First-principles data

[r2SCAN] amorphous indium zinc oxide with an atomic In:Zn ratio of 2:1, Zn atom (bonded to 5 O; 2.81 Å from the defect) at interstitial H (charge -1; as a hydroxyl; nearest metals Zn at 2.4 Å, In at 2.5 Å, Zn at 2.8 Å, Zn at 2.8 Å and Zn at 2.9 Å) (remark: not checked against measurements; a learned potential made the glass; it may ionize in a larger cell; metals trap two of the electrons, and in HSE06 such forms are almost never as stable as charge +1; includes a lasting rearrangement of the glass; without the cell's charged background, about 0.2 eV higher per unit of positive charge; with the core hole its sign may differ): Zn 1s BE shift (initial state only) vs. mean Zn BE of the defect-free film = -0.02 eV, initial-state Zn 1s core-level shift (CLS) from the same atom's binding energy in the pristine structure = -0.03 eV
[r2SCAN] amorphous gallium zinc oxide with an atomic Ga:Zn ratio of 1:2, Zn atom (with a share of the trapped electrons; neighbours O at 1.89 and 1.99 Å; nearest metal Zn at 2.41 Å; 4.13 Å from the defect) at interstitial H (charge -1; as a hydroxyl; nearest metals Ga at 2.4 Å, Ga at 2.6 Å, Zn at 2.6 Å, Zn at 2.8 Å and Zn at 3.0 Å) (remark: not checked against measurements; a learned potential made the glass; metals trap two of the electrons, and in HSE06 such forms are almost never as stable as charge +1; without the cell's charged background, about 0.2 eV higher per unit of positive charge; with the core hole its sign may differ): Zn 1s BE shift (initial state only) vs. mean Zn BE of the defect-free film = 1.06 eV, initial-state Zn 1s core-level shift (CLS) from the same atom's binding energy in the pristine structure = 0.80 eV
[r2SCAN] a-In–Ga–Zn–O with cation ratio In:Ga:Zn = 2:1:3, Zn atom (neighbours O at 1.86, 2.00, 2.05 and 2.06 Å; nearest metal Zn at 2.92 Å), melt-quench model no. 6, without defects (remark: not checked against measurements; a learned potential made the glass): Zn 1s BE shift (initial state only) vs. mean Zn BE of the defect-free film = 0.32 eV
[r2SCAN] a-InGaZnO₄ at a low density of 4.75 g/cm³, Zn atom (bonded to 3 O; to 5 O without the defect; 2.56 Å from the defect) at an O vacancy holding two H (charge 0; as two H on metals; the missing O was bonded to 2 In, 1 Ga and 1 Zn; nearest metals In at 2.0 Å, Ga at 2.3 Å, Zn at 2.6 Å, In at 2.6 Å and Zn at 3.5 Å) (remark: not checked against measurements; a learned potential made the glass; includes a lasting rearrangement of the glass; with the core hole its sign may differ): Zn 1s BE shift (initial state only) vs. mean Zn BE of the defect-free film = 0.87 eV, initial-state Zn 1s core-level shift (CLS) from the same atom's binding energy in the pristine structure = 0.82 eV